We ran PET-MAD-S 1.6 (machine-learned potential) on spinel MgSc2S4 (+3% uniaxial strain along [001]) and found that its energy relative to the unstrained cell is 3.593 meV/atom and its uniaxial stress, positive in tension is 1.862 GPa. When Ti3RuCoCu [I4/mmm] (-1.5% biaxial strain in the (001) plane) is calculated with PET-OMat-S (machine-learned potential), the energy relative to the unstrained cell is 3.894 meV/atom and the mean in-plane stress, positive in tension is -2.880 GPa. When Al8N2P4SbAs [Fmm2] (+4.5% uniaxial strain along [001]) is calculated with PET-OMat-S (machine-learned potential), the energy relative to the unstrained cell is 7.958 meV/atom and the uniaxial stress, positive in tension is 3.084 GPa. When Pd3In7 intermetallic [Im-3m] (+2.4% uniaxial strain along [001]) is calculated with MACE-MPA-0 (machine-learned potential), the energy relative to the unstrained cell is 3.457 meV/atom and the uniaxial stress, positive in tension is 2.048 GPa. We ran r²SCAN on LaAgW2O8 (lanthanum silver tungsten oxide) [I-4] (+1.5% uniaxial strain along [110]) and found that its energy relative to the unstrained cell is 0.720 meV/atom and its uniaxial stress, positive in tension is 1.226 GPa. When Sc4Sb3Se [Cmmm] (-0.5% biaxial strain in the (001) plane) is calculated with PET-OMAD-S (machine-learned potential), the energy relative to the unstrained cell is 0.508 meV/atom and the mean in-plane stress, positive in tension is -0.702 GPa. We ran GFN1-xTB (tight binding) on Bi6S2Te7 [C2/m] (-4.5% biaxial strain in the (100) plane, other dimensions held) and found that its energy relative to the unstrained cell is 73.57 meV/atom and its mean in-plane stress, positive in tension is -10.25 GPa. When delafossite PdCoO2 [R-3m] (+3.6% shear strain between [1-100] and [0001]) is calculated with r²SCAN (remark: doubtful), the energy relative to the unstrained cell is 2.542 meV/atom and the shear stress is 2.202 GPa. When Cu7Cd [Fm-3m] (+0.75% uniaxial strain along [001]) is calculated with PET-OMat-S (machine-learned potential), the energy relative to the unstrained cell is 0.141 meV/atom and the uniaxial stress, positive in tension is 0.457 GPa. We ran PET-OMat-S+D3(BJ) (machine-learned potential) on S [P3_221] (+1% uniaxial strain along [0001]) and found that its energy relative to the unstrained cell is 0.895 meV/atom and its uniaxial stress, positive in tension is 1.239 GPa. When MgTaCu4 [F-43m] (+1.5% biaxial strain in the (001) plane) is calculated with PET-MAD-S 1.6 (machine-learned potential), the energy relative to the unstrained cell is 3.149 meV/atom and the mean in-plane stress, positive in tension is 2.457 GPa. We ran PET-MAD-S 1.6 (machine-learned potential) on MoCuAl2 intermetallic [P4/mmm] (+2.4% biaxial strain in the (100) plane, other dimensions held) and found that its energy relative to the unstrained cell is 15.12 meV/atom and its mean in-plane stress, positive in tension is 6.736 GPa. We ran r2SCAN+D3(BJ) on MgRuIn intermetallic [Amm2] (-1.2% biaxial strain in the (001) plane) and found that its energy relative to the unstrained cell is 3.688 meV/atom and its mean in-plane stress, positive in tension is -3.049 GPa. We ran GGA-PBEsol on CsUTiTe5 (cesium uranium titanium telluride) [Pmma] (+2.4% biaxial strain in the (001) plane) (remark: doubtful) and found that its energy relative to the unstrained cell is 6.886 meV/atom. We ran r²SCAN on Ca2Ga2O5 [Ima2] (+2% biaxial strain in the (001) plane, other dimensions held) and found that its energy relative to the unstrained cell is 9.670 meV/atom and its mean in-plane stress, positive in tension is 6.443 GPa. When Y3Pd2Al7 [R-3m] (+2% uniaxial strain along [0001], other dimensions held) is calculated with MACE-MPA-0 (machine-learned potential), the energy relative to the unstrained cell is 3.714 meV/atom and the uniaxial stress, positive in tension is 3.033 GPa. When CuO (copper oxide) [Cmce] (+0.5% uniaxial strain along [100]) is calculated with MACE-MPA-0 (machine-learned potential) (remark: doubtful: it relaxed to a cell whose proportions differ from the given one's by over 8%), the energy relative to the unstrained cell is 0.232 meV/atom and the uniaxial stress, positive in tension is 1.328 GPa. We ran GGA-PBEsol on Pb3Sn3S4Se2 [P3m1] (-3% uniaxial strain along [11-20]) and found that its energy relative to the unstrained cell is 4.368 meV/atom and its uniaxial stress, positive in tension is -1.816 GPa. We ran GFN1-xTB (tight binding) on Ag7Ge (silver germanide) [Fm-3m] (+1% biaxial strain in the (001) plane) and found that its energy relative to the unstrained cell is 0.342 meV/atom and its mean in-plane stress, positive in tension is 0.398 GPa. We ran GFN1-xTB (tight binding) on MoPd8 intermetallic [I4/mmm] (+0.75% biaxial strain in the (001) plane) and found that its energy relative to the unstrained cell is 0.740 meV/atom and its mean in-plane stress, positive in tension is 0.847 GPa. We ran PET-OMat-S (machine-learned potential) on BeMg2SeTe2 [Imm2] (+2.4% biaxial strain in the (010) plane) and found that its energy relative to the unstrained cell is 7.507 meV/atom and its mean in-plane stress, positive in tension is 1.754 GPa. We ran MS1 on Pb3SnSe2Te2 [P4/mmm] (+0.75% uniaxial strain along [110]) and found that its energy relative to the unstrained cell is 0.598 meV/atom and its uniaxial stress, positive in tension is 0.875 GPa. When NbW5Mo intermetallic [Fmm2] (+1% biaxial strain in the (010) plane) is calculated with PET-OMat-S (machine-learned potential), the energy relative to the unstrained cell is 4.362 meV/atom and the mean in-plane stress, positive in tension is 4.210 GPa. When Ti3Al [P63/mmc] (+2.4% biaxial strain in the (10-10) plane, other dimensions held) is calculated with r2SCAN-L, the energy relative to the unstrained cell is 14.71 meV/atom and the mean in-plane stress, positive in tension is 6.247 GPa. We ran N12 on NbP2 (niobium phosphide) [C2/m] (+1% biaxial strain in the (001) plane) and found that its energy relative to the unstrained cell is 2.950 meV/atom and its mean in-plane stress, positive in tension is 3.423 GPa. We ran MACE-MPA-0 (machine-learned potential) on Tl2MnSnTe4 (thallium manganese tin telluride) [I-42m] (+2% biaxial strain in the (001) plane) and found that its energy relative to the unstrained cell is 2.988 meV/atom and its mean in-plane stress, positive in tension is 0.683 GPa. When Cr8Co intermetallic [I4/mmm] (+4.5% biaxial strain in the (001) plane) is calculated with MEAM (force field), the energy relative to the unstrained cell is 42.52 meV/atom and the mean in-plane stress, positive in tension is 11.46 GPa. When graphite (C) [P6_3/mmc] (+4.5% shear strain between [11-20] and [0001]) is calculated with vdW-DF3-opt2, the energy relative to the unstrained cell is 0.315 meV/atom and the shear stress is 0.256 GPa. We ran PET-OMat-S+D3(BJ) (machine-learned potential) on Na2SiSe3 [Cmc21] (+0.5% biaxial strain in the (001) plane) and found that its energy relative to the unstrained cell is 0.264 meV/atom and its mean in-plane stress, positive in tension is 0.312 GPa. When Cs2GeClBr3 [Immm] (-2% biaxial strain in the (001) plane) is calculated with PET-OMAD-S (machine-learned potential), the energy relative to the unstrained cell is 4.510 meV/atom and the mean in-plane stress, positive in tension is -1.057 GPa. When stannite Cu2ZnSiTe4 (+3% biaxial strain in the (110) plane) is calculated with AM05, the energy relative to the unstrained cell is 14.79 meV/atom and the mean in-plane stress, positive in tension is 2.957 GPa. When BaPtCdGa2 intermetallic [I-4m2] (-2.25% uniaxial strain along [110]) is calculated with MACE-MPA-0 (machine-learned potential), the energy relative to the unstrained cell is 1.762 meV/atom and the uniaxial stress, positive in tension is -1.086 GPa.